r2SCAN meta-GGA run on amorphous form of InGaZnO4, O atom (bonded to 2 In, 1 Ga and 1 Zn; 3.62 Å from the defect) at interstitial H (charge -1; as a hydroxyl; nearest metals Zn at 2.4 Å, Ga at 2.5 Å, Ga at 2.7 Å, Zn at 2.9 Å and Zn at 2.9 Å) (remark: such values missed their lab check; a learned potential made the glass; it may ionize in a larger cell; metals trap two of the electrons, and in HSE06 such forms are almost never as stable as charge +1) finished: ¹⁷O quadrupole coupling C_Q (eQV_zz/h) = 3.45 MHz, η (EFG) = 0.10